First-principles data

According to r²SCAN, Ga4Zn3PtBa2 (P-4m2) has a bare conduction-electron plasma energy Ep of 4.66 eV, an unscreened plasma energy (minimum over polarisation directions) of 3.15 eV, an energy of the lowest-lying plasmon of 11.13 eV, a plasmonic figure of merit −ε′/ε″ at 633 nm of 0.47, a solar absorptivity of the opaque material of 37 % and a T_lum (film thickness 10 nm) of 28 %.
At the r²SCAN level, Sc2LaS4 (Cmcm) shows a bare conduction-electron plasma energy Ep of 2.33 eV, an unscreened plasma energy (minimum over polarisation directions) of 1.53 eV, an energy of the lowest-lying plasmon of 1.34 eV, an optical transparency window width ΔE above the plasmon of 0.00 eV, a solar absorptivity of the opaque material of 73 % and a T_lum (film thickness 10 nm) of 88 %.
At the r²SCAN level, Sc4In2CN (P-3m1) shows a bare conduction-electron plasma energy Ep of 4.04 eV, an unscreened plasma energy (minimum over polarisation directions) of 0.74 eV, an energy of the lowest-lying plasmon of 12.71 eV, a solar absorptivity of the opaque material of 48 %, a T_lum (film thickness 10 nm) of 37 % and a bandwidth of hyperbolic dispersion of 0.00 eV.
According to r²SCAN, Ni2Ge (P4/nmm) has a bare conduction-electron plasma energy Ep of 3.07 eV, an unscreened plasma energy (minimum over polarisation directions) of 2.72 eV, an energy of the lowest-lying plasmon of 18.17 eV, a plasmonic figure of merit −ε′/ε″ at 633 nm of 0.15, a solar absorptivity of the opaque material of 39 % and a T_lum (film thickness 10 nm) of 23 %.
According to r²SCAN+rVV10, PbBa5I4 (I4/m) has a bare conduction-electron plasma energy Ep of 2.77 eV, an unscreened plasma energy (minimum over polarisation directions) of 2.59 eV, an energy of the lowest-lying plasmon of 10.01 eV, a solar absorptivity of the opaque material of 68 %, a T_lum (film thickness 10 nm) of 64 % and a bandwidth of hyperbolic dispersion of 0.00 eV.
According to r²SCAN, Ir2TaScCa (I-4m2) has a bare conduction-electron plasma energy Ep of 2.97 eV, an unscreened plasma energy (minimum over polarisation directions) of 2.73 eV, an energy of the lowest-lying plasmon of 11.37 eV, a solar absorptivity of the opaque material of 50 %, a T_lum (film thickness 10 nm) of 31 % and a bandwidth of hyperbolic dispersion of 0.00 eV.
According to r²SCAN, SnZn2BaSi (I4mm) has a bare conduction-electron plasma energy Ep of 3.65 eV, an unscreened plasma energy (minimum over polarisation directions) of 2.78 eV, an energy of the lowest-lying plasmon of 12.25 eV, a solar absorptivity of the opaque material of 46 %, a T_lum (film thickness 10 nm) of 18 % and a bandwidth of hyperbolic dispersion of 0.00 eV.
According to r²SCAN, Zn2Zr2Mg (P4/mbm) has a bare conduction-electron plasma energy Ep of 2.56 eV, an unscreened plasma energy (minimum over polarisation directions) of 2.49 eV, an energy of the lowest-lying plasmon of 14.58 eV, a plasmonic figure of merit −ε′/ε″ at 633 nm of 0.24, a solar absorptivity of the opaque material of 43 % and a T_lum (film thickness 10 nm) of 26 %.
At the r²SCAN level, AgPd2Te2 (C2/m) shows a bare conduction-electron plasma energy Ep of 5.24 eV, an unscreened plasma energy (minimum over polarisation directions) of 5.02 eV, an energy of the lowest-lying plasmon of 12.20 eV, a plasmonic figure of merit −ε′/ε″ at 633 nm of 0.99, a solar absorptivity of the opaque material of 38 % and a T_lum (film thickness 10 nm) of 61 %.
At the r²SCAN+rVV10 level, PdFrPo (C2/m) shows a bare conduction-electron plasma energy Ep of 2.87 eV, an unscreened plasma energy (minimum over polarisation directions) of 0.32 eV, a solar absorptivity of the opaque material of 70 %, a T_lum (film thickness 10 nm) of 72 % and a mean imaginary part of the interband dielectric function from 800 to 2500 nm of 3.0.
According to r²SCAN, Cu6BaSi2 (P4/mmm) has a bare conduction-electron plasma energy Ep of 5.06 eV, an unscreened plasma energy (minimum over polarisation directions) of 3.20 eV, an energy of the lowest-lying plasmon of 12.41 eV, a plasmonic figure of merit −ε′/ε″ at 633 nm of 0.63, a solar absorptivity of the opaque material of 34 % and a T_lum (film thickness 10 nm) of 34 %.
According to r²SCAN, RhCoTa4 (P4/mcc) has a bare conduction-electron plasma energy Ep of 3.05 eV, an unscreened plasma energy (minimum over polarisation directions) of 2.90 eV, an energy of the lowest-lying plasmon of 17.94 eV, a plasmonic figure of merit −ε′/ε″ at 633 nm of 0.13, a solar absorptivity of the opaque material of 37 % and a T_lum (film thickness 10 nm) of 17 %.
At the r²SCAN level, Pt3NaB (P6/mmm) shows a bare conduction-electron plasma energy Ep of 5.44 eV, an unscreened plasma energy (minimum over polarisation directions) of 5.21 eV, an energy of the lowest-lying plasmon of 16.75 eV, a plasmonic figure of merit −ε′/ε″ at 633 nm of 0.53, a solar absorptivity of the opaque material of 35 % and a T_lum (film thickness 10 nm) of 26 %.
At the r²SCAN level, Sn4Pd3RhSr2 (P-4m2) shows a bare conduction-electron plasma energy Ep of 4.66 eV, an unscreened plasma energy (minimum over polarisation directions) of 3.16 eV, an energy of the lowest-lying plasmon of 12.06 eV, a plasmonic figure of merit −ε′/ε″ at 633 nm of 0.92, a solar absorptivity of the opaque material of 35 % and a T_lum (film thickness 10 nm) of 42 %.
According to r²SCAN, AlB2-type LuB2 has a bare conduction-electron plasma energy Ep of 5.84 eV, an unscreened plasma energy (minimum over polarisation directions) of 5.68 eV, an energy of the lowest-lying plasmon of 19.54 eV, an interband absorption onset energy of 1.27 eV, a solar absorptivity of the opaque material of 49 % and a T_lum (film thickness 10 nm) of 46 %.
At the r²SCAN level, Sm2NiGa9Ge2 (P4/nmm) shows a bare conduction-electron plasma energy Ep of 3.10 eV, an unscreened plasma energy (minimum over polarisation directions) of 2.10 eV, an energy of the lowest-lying plasmon of 14.74 eV, a plasmonic figure of merit −ε′/ε″ at 633 nm of 0.14, a solar absorptivity of the opaque material of 35 % and a T_lum (film thickness 10 nm) of 14 %.
At the r²SCAN level, Ga4ZrSc (Imm2) shows a bare conduction-electron plasma energy Ep of 3.71 eV, an unscreened plasma energy (minimum over polarisation directions) of 2.90 eV, an energy of the lowest-lying plasmon of 14.97 eV, a solar absorptivity of the opaque material of 44 %, a T_lum (film thickness 10 nm) of 20 % and a bandwidth of hyperbolic dispersion of 0.00 eV.
According to r²SCAN, ZrPtSi2 (Cmcm) has a bare conduction-electron plasma energy Ep of 3.33 eV, an unscreened plasma energy (minimum over polarisation directions) of 2.85 eV, an energy of the lowest-lying plasmon of 19.48 eV, a solar absorptivity of the opaque material of 43 %, a T_lum (film thickness 10 nm) of 23 % and a bandwidth of hyperbolic dispersion of 0.00 eV.
According to r²SCAN, ZnAgMg2Ba (I4mm) has a bare conduction-electron plasma energy Ep of 5.02 eV, an unscreened plasma energy (minimum over polarisation directions) of 4.73 eV, an energy of the lowest-lying plasmon of 9.05 eV, a plasmonic figure of merit −ε′/ε″ at 633 nm of 0.69, a solar absorptivity of the opaque material of 26 % and a T_lum (film thickness 10 nm) of 31 %.
According to r²SCAN, Au2PdMg2 (C2/m) has a bare conduction-electron plasma energy Ep of 6.34 eV, an unscreened plasma energy (minimum over polarisation directions) of 5.48 eV, a plasmonic figure of merit −ε′/ε″ at 633 nm of 1.5, a solar absorptivity of the opaque material of 25 %, a T_lum (film thickness 10 nm) of 41 % and a bandwidth of hyperbolic dispersion of 0.00 eV.
According to r²SCAN, D1a Ni4Mo has a bare conduction-electron plasma energy Ep of 3.28 eV, an unscreened plasma energy (minimum over polarisation directions) of 3.02 eV, an energy of the lowest-lying plasmon of 12.60 eV, a solar absorptivity of the opaque material of 34 %, a T_lum (film thickness 10 nm) of 8 % and a bandwidth of hyperbolic dispersion of 0.00 eV.
At the r²SCAN+rVV10 level, InLa2Sb4 (P-4m2) shows a bare conduction-electron plasma energy Ep of 3.87 eV, an unscreened plasma energy (minimum over polarisation directions) of 1.52 eV, an energy of the lowest-lying plasmon of 13.71 eV, a solar absorptivity of the opaque material of 51 %, a T_lum (film thickness 10 nm) of 27 % and a bandwidth of hyperbolic dispersion of 0.00 eV.
At the r²SCAN level, AlIrNiNb (I-4m2) shows a bare conduction-electron plasma energy Ep of 1.52 eV, an unscreened plasma energy (minimum over polarisation directions) of 1.25 eV, an energy of the lowest-lying plasmon of 20.76 eV, a solar absorptivity of the opaque material of 45 %, a T_lum (film thickness 10 nm) of 18 % and a bandwidth of hyperbolic dispersion of 0.00 eV.
At the r²SCAN level, Ni8V2Ge (C2/m) shows a bare conduction-electron plasma energy Ep of 2.54 eV, an unscreened plasma energy (minimum over polarisation directions) of 2.30 eV, an energy of the lowest-lying plasmon of 13.99 eV, a plasmonic figure of merit −ε′/ε″ at 633 nm of 0.07, a solar absorptivity of the opaque material of 35 % and a T_lum (film thickness 10 nm) of 13 %.
According to r²SCAN, Hf3AsN (Cmcm) has a bare conduction-electron plasma energy Ep of 3.22 eV, an unscreened plasma energy (minimum over polarisation directions) of 2.38 eV, an energy of the lowest-lying plasmon of 20.55 eV, a plasmonic figure of merit −ε′/ε″ at 633 nm of 0.05, a solar absorptivity of the opaque material of 44 % and a T_lum (film thickness 10 nm) of 25 %.
At the r²SCAN level, Ag2LaBa (Pmn2_1) shows a bare conduction-electron plasma energy Ep of 2.50 eV, an unscreened plasma energy (minimum over polarisation directions) of 2.19 eV, an energy of the lowest-lying plasmon of 9.36 eV, a plasmonic figure of merit −ε′/ε″ at 633 nm of 0.32, a solar absorptivity of the opaque material of 42 % and a T_lum (film thickness 10 nm) of 40 %.
According to r²SCAN, Sc4Au2ZnGa (R-3m) has a bare conduction-electron plasma energy Ep of 4.42 eV, an unscreened plasma energy (minimum over polarisation directions) of 4.30 eV, an energy of the lowest-lying plasmon of 13.05 eV, a solar absorptivity of the opaque material of 49 %, a T_lum (film thickness 10 nm) of 34 % and a bandwidth of hyperbolic dispersion of 0.00 eV.
According to r²SCAN, AlPdNi (P4/nmm) has a bare conduction-electron plasma energy Ep of 5.14 eV, an unscreened plasma energy (minimum over polarisation directions) of 4.75 eV, an energy of the lowest-lying plasmon of 17.24 eV, a plasmonic figure of merit −ε′/ε″ at 633 nm of 0.11, a solar absorptivity of the opaque material of 43 % and a T_lum (film thickness 10 nm) of 29 %.
At the r²SCAN level, Hf3Pt12Sn (P4/mmm) shows a bare conduction-electron plasma energy Ep of 1.66 eV, an unscreened plasma energy (minimum over polarisation directions) of 0.99 eV, an energy of the lowest-lying plasmon of 13.43 eV, a solar absorptivity of the opaque material of 44 %, a T_lum (film thickness 10 nm) of 13 % and a bandwidth of hyperbolic dispersion of 0.00 eV.
According to r²SCAN, GaZn2RuBa (P4/mmm) has a bare conduction-electron plasma energy Ep of 3.92 eV, an unscreened plasma energy (minimum over polarisation directions) of 3.58 eV, an energy of the lowest-lying plasmon of 11.98 eV, an interband absorption onset energy of 0.49 eV, a solar absorptivity of the opaque material of 61 % and a T_lum (film thickness 10 nm) of 42 %.
According to r²SCAN, RhNi3Si2 (Pmc2_1) has a bare conduction-electron plasma energy Ep of 3.00 eV, an unscreened plasma energy (minimum over polarisation directions) of 2.28 eV, an energy of the lowest-lying plasmon of 19.66 eV, a solar absorptivity of the opaque material of 46 %, a T_lum (film thickness 10 nm) of 26 % and a bandwidth of hyperbolic dispersion of 0.00 eV.
At the r²SCAN+rVV10 level, PdInBi (Cmcm) shows a bare conduction-electron plasma energy Ep of 5.18 eV, an unscreened plasma energy (minimum over polarisation directions) of 4.23 eV, an energy of the lowest-lying plasmon of 12.79 eV, a plasmonic figure of merit −ε′/ε″ at 633 nm of 0.42, a solar absorptivity of the opaque material of 35 % and a T_lum (film thickness 10 nm) of 20 %.